DFT results

We ran PET-OMat-S (machine-learned potential) on Sr4Ag2Cu2BiAs3 (space group Imm2) and found that its G_H is 26.76 GPa, its isotropic Young's modulus in the Voigt–Reuss–Hill (VRH) scheme is 67.43 GPa, its max. Γ phonon freq. (computed cell) is 219.5 cm⁻¹, its enthalpy of mixing ΔH_mix from the P-6m2 end members Sr2AgCuAs2 and Sr2AgCuBi2 is 33.50 meV/atom, its Hill-averaged Poisson ratio is 0.260 and its polycrystalline longitudinal elastic wave velocity v_l is 3.687 km s⁻¹.